Calculated properties

Compound	Symmetry	System	Functional	Remark	Result
trigonal Te	P3221	-3% uniaxial strain along [1-100]	PET-OMat-S+D3(BJ) (machine-learned potential)	-	strain energy 0.572 meV per atom; σ_uniaxial (tensile > 0) -0.165 GPa
cristobalite-type AlPO4	#82	-	DFT (r2SCAN)	-	calculated minimum direct energy gap 6.497 eV
CsRbMnO3	#64	-	PBE+U	-	volume per atom 22.0 Å³ per atom
WN	#194	-	DFT-PBE	doubtful: it includes the strain energy of another functional's geometry	energy relative to wurtzite 241.4 meV per atom
Pb3HfTi2O9	Pm	-	DFT-PBEsol	-	volume per atom 13.1 Å³ per atom
Fe3Co4PtNi4	#25	-	DFT (r2SCAN)	-	net magnetic moment μ 1.57 μB per atom
LuNiFeO4	R3m	+3.6% biaxial strain in the (0001) plane, other dimensions held	DFT-PBE	doubtful	net magnetic moment μ 0.79 μB per atom
ordered Cd0.5Zn0.5S	#156	-	GW (G0W0@PBE)	-	calculated minimum direct energy gap 2.303 eV
CoCu2Ni	#8	-	DFT-PBEsol	-	average of the 12 shortest interatomic distances from the Cu site 2.497 Å
PSe2F	#38	-	DFT-PBE	-	formation enthalpy -0.44 eV atom⁻¹
CsErSe4	#125	uniaxially strained by -0.8% along [001]	DFT-PBEsol	not the ground state	strain averaged over the two transverse directions 0.145 %
CsRbGe2Br6	#123	at the lattice parameters of CsRbSn2Br6	PBE+D3(BJ)	-	orientationally averaged effective hole mass (harmonic average) 0.192 m₀
ordered GaTe0.5Se0.5	#69	-	DFT-PBE	-	unit cell dimension a 6.567 Å; b lattice parameter 11.33 Å; unit cell dimension c 11.43 Å; density ρ 5.406 g/cm3; mean NN distance 2.724 Å
ordered Sn0.1Si0.9	#119	uniaxial ε_[001] = +1%, ε⊥ = 0	DFT-PBEsol	-	lowest zone-center optical phonon frequency (negative if imaginary) 70.26 cm⁻¹
NbMoSe4	-	two-dimensional structure	DFT (r2SCAN)	-	mean NN distance 2.553 Å; thickness t measured between outermost atomic centres 3.348 Å; unit cell dimension a 3.412 Å; b lattice parameter 5.904 Å; average of the 6 shortest interatomic distances from the Nb site 2.586 Å
RuIr	#187	under biaxial strain of -0.5% in the (10-10) plane	SCAN	-	DOS within ~0.2 eV of EF 0.775 states/eV per atom; mean carrier speed at the Fermi energy 6.095 10⁵ m/s
pre-perovskite PbTiO3	#87	-	hybrid DFT (HSE06)	-	calculated minimum direct energy gap 3.467 eV
CsRb	P4/mmm	-3.6% biaxial strain in the (001) plane, other dimensions held	DFT-PBE	-	DOS within ~0.2 eV of EF 0.997 states/eV per atom; mean carrier speed at the Fermi energy 4.576 10⁵ m/s
Ga2InN3	#164	-	DFT-PBE	-	calculated minimum direct energy gap 0.367 eV
ordered GaSe0.5S0.5	#187	-	DFT (LDA)	-	volume per atom 21.9 Å³ per atom
ScInYN3	#164	-	hybrid DFT (HSE06)	-	calculated minimum direct energy gap 2.009 eV
LiGaS2	#164	+3% (0001) biaxial strain, out-of-plane dimension fixed	DFT-PBEsol	-	static εr 24.7
Sn2STe	Pm	-	DFT (LDA)	-	volume per atom 28.3 Å³ per atom
NbAu	#129	-	PW91	-	calculated energy band gap 0.00 eV